Calculated properties

Formula  Space group  System  Theory  Remark  Formation energy per atom [eV/atom]
Li4IrO4  I4/m  -  r2SCAN+D3(BJ)-ATM  not the ground state  -1.71
orthorhombic Pb2SBr2  Cmcm  freestanding sheet, 1 layer  rev-vdW-DF2  -  -0.81
CrFeCoGa  F-43m  -  PBEsol  -  -0.09
hexagonal CaZnGe  P-6m2  -  PBEsol  -  -0.54
tetragonal Sr4BiP2  I-42d  -  HSE06  -  -1.01
Pd5Sn  R32  -  HSE06  doubtful: it includes the strain energy of another functional's geometry  -0.48
monoclinic Hf2Zr2S7Se  Cm  freestanding sheet, 1 layer  r2SCAN+D3(BJ)  -  -1.76
Sc3Hf2Ti3N8  C2/m  -  SevenNet-0 (machine-learned potential)  -  -1.87